Q: What does PET-MAD-S 1.6 (machine-learned potential) give for AlBN2 [No. 160] (+2% equibiaxial strain in (0001))?
A: The energy relative to the unstrained structure is 11.30 meV/atom and the mean in-plane stress (negative in compression) is 10.81 GPa.

Task: estimate the r2SCAN0 result for CsHgBiBr3Cl3 [No. 1] (using the RbHgBiBr3Cl3 cell parameters).
Answer: calculated VBM–CBM gap 4.60 eV

Q: What does r²SCAN give for TiCuZnAl [No. 216] (using the TiPdZnAl cell parameters)?
A: The average distance from each atom to its closest neighbor is 2.681 Å and the ⟨d⟩ from the Cu site to its 8 NNs is 2.681 Å.

Q: What does GGA-PBEsol give for BeZnGe2As4 [No. 121]?
A: The cell volume per atom is 20.9 Å³/atom.

Q: What does r2SCAN0 give for Mg6GeO8 [No. 225] (-3% equibiaxial strain in (001))?
A: The calculated direct gap E_g,dir is 7.589 eV.

Q: What does HSE06 give for Cd3Zn5O8 [No. 156] (using the Mg3Zn5O8 cell parameters)?
A: The calculated direct gap E_g,dir is 1.084 eV.

Q: What does r2SCAN-L give for La2C [No. 164]?
A: The density of states within about 0.2 eV of the Fermi energy is 0.737 states/eV per atom and the mean Fermi speed is 3.123 10⁵ m/s.

Task: estimate the BLYP result for Sr3In2SnGe [Imm2].
Answer: cell volume per atom 34.8 Å³/atom

Task: estimate the r²SCAN result for Na2LiGaF6 [No. 225].
Answer: calculated density 3.510 g/cc, average distance from each atom to its closest neighbor 2.049 Å, lattice constant a 7.650 Å and ⟨d⟩ from the Na site to its 12 NNs 2.705 Å

Task: estimate the SOGGA result for YTa3Al8 [No. 160] (using the YZr3Al8 cell parameters).
Answer: calculated VBM–CBM gap 0.00 eV

Q: What does PBEsol on HSE06 bands + spin-orbit coupling give for rock-salt SrS [Fm-3m] (+1.6% uniaxial strain along [111])?
A: The electron mobility averaged over all directions at 300 K is 50.77 cm² V⁻¹ s⁻¹, the electron mobility along the stress direction at 300 K is 50.77 cm² V⁻¹ s⁻¹ and the mean transverse electron mobility (⊥ to the loading axis, 300 K) is 50.77 cm² V⁻¹ s⁻¹.

Q: What does r2SCAN+rVV10 give for SnGeSeTe [No. 11] (+1% strain applied along the [010] axis)?
A: The longest Te bond length in the first coordination shell is 2.927 Å and the average Poisson strain is -0.339 %.

Task: estimate the HSE06 result for In4Ga2As3PSb2 [No. 1].
Answer: hole conductivity effective mass (directional harmonic mean) 0.075 m_e and enthalpy of mixing ΔH_mix from the Cm end members In2GaAs2Sb and In2GaP2Sb -1.798 meV/atom

Q: What does GGA-PBEsol give for SrBi2ZrO6 [No. 146] (P = 2 GPa)?
A: The calculated direct gap E_g,dir is 3.123 eV.

Task: estimate the SOGGA result for Sc2Zn [Cmcm].
Answer: cell volume per atom 19.7 Å³/atom

Q: What does HISS give for PtTeClF [No. 2]?
A: The calculated VBM–CBM gap is 2.58 eV.